First-principles data

* Ag3RbSe2 in C2/m, monoclinic: r²SCAN density-of-states mass of conduction electrons 0.17 m₀, effective density of states in the conduction band at 300 K 1.7e+18 cm⁻³, energy separation to the next conduction band 1.27 eV, hole effective mass m_h* 0.73 m₀, hole density-of-states effective mass 2.3 m₀, N_v at 300 K 9e+19 cm⁻³
* Pb2AgCsF8 in P2/m, monoclinic: HSE calculated bandgap 0.00 eV